{"compound": "InGa4P5", "space_group": "R3m", "system": "-2% uniaxial strain along [0001]", "method": "PBEsol", "cell volume per atom [Å³/atom]": 20.9}
{"compound": "NiBi2", "space_group": "C2/m", "system": "+0.8% uniaxial strain along [001]", "method": "HISS", "computed band gap [eV]": 0.00}
{"compound": "HfGe", "space_group": "Pnma, #62", "method": "OFR2", "cell volume per atom [Å³/atom]": 17.8}
{"compound": "TaC (tantalum carbide)", "space_group": "Cmcm, #63", "system": "fixed TaB cell", "method": "MS0", "average DOS within approximately ±0.2 eV of the Fermi level [states/eV per atom]": 0.470, "mean magnitude of the group velocity on the Fermi surface [10⁵ m/s]": 6.771}
{"compound": "CdZn3Se4", "space_group": "Pm", "method": "r2SCAN", "static k value": 9.5}
{"compound": "B4 magnesium selenide", "method": "PBEsol", "min. optical phonon freq. at Γ (imag. as negative) [cm⁻¹]": 54.10}
{"compound": "Cd2Ge2AsP3", "space_group": "C2, #5", "system": "uniaxial strain ε = -1% along [100]", "method": "PET-OMat-S (machine-learned potential)", "cell volume per atom [Å³/atom]": 23.8}
{"compound": "Ag2GaBS4", "space_group": "I-4", "method": "r2SCAN", "remark": "without LO-TO splitting", "top zone-centre optical mode [cm⁻¹]": 603}